Computed values

## Sr2CaYMg8Pt4 (Cm)
optPBE-vdW results
remark: doubtful: it includes the strain energy of another functional's geometry
enthalpy of mixing ΔH_mix from the Amm2 end members SrCaMg4Pt2 and SrYMg4Pt2: 0.903 meV per atom